Computed values

## Al6Fe5 [Immm, No. 71], (001) face, Fe termination above 2 Al
r2SCAN results
outward relaxation of surface Fe atoms relative to the slab center: -0.01 angstrom